First-principles data

IrRu2Si3 (P4/mmm, tetragonal) by RPA@r2SCAN -> formation energy -0.45 eV per atom
Hf3Ir6LiMg2 (Immm, orthorhombic) by PET-OMat-S (machine-learned potential) (remark: without LO-TO splitting) -> highest zone-center phonon frequency 392 cm⁻¹